Computed values

Crystal, Symmetry, System, Functional, Remark, Surface energy [J/m²]
orthorhombic Pb3SeTe2 (010), Pmmn, slab thickness = 12.7 Å, r²SCAN, -, 0.17
hexagonal AuLiC2 (11-20), P-6m2, slab thickness = 5.6 Å, r²SCAN+rVV10+SOC, doubtful: it includes the strain energy of another functional's geometry, 0.43
tetragonal AlZn4La5 (101), P4/mmm, slab thickness = 10.9 Å, r²SCAN+SOC, -, 1.08
rhombohedral GaNiRh2Sc4 (10-10), R-3m, slab thickness = 6.5 Å, GGA-PBEsol, -, 1.69
tetragonal In2ZnZr3 (110), P4/mmm, slab thickness = 6.5 Å, LDA, doubtful: it includes the strain energy of another functional's geometry, 1.64
monoclinic BiSn2SbTe5 (010), Cm, slab thickness = 6.2 Å, TM, doubtful: it includes the strain energy of another functional's geometry, 0.18
rhombohedral Sc4S (10-11), R-3m, slab thickness = 5.8 Å, HSE12s, doubtful: it includes the strain energy of another functional's geometry, 0.93
RuRh2Pt6, C2/m, "(010) surface, 5.8 Å film", optPBE-vdW, doubtful: it includes the strain energy of another functional's geometry, 2.19